Simulation summary

AlIn$_3$N$_2$PAs (space group P1, triclinic)
functional: PET-MAD-S 1.6 (machine-learned potential)
average volume per atom: 19.0 Å^3/atom

Y$_2$Rh$_3$Si (space group R$\bar{3}$m, rhombohedral)
functional: LDA
average volume per atom: 16.5 Å^3/atom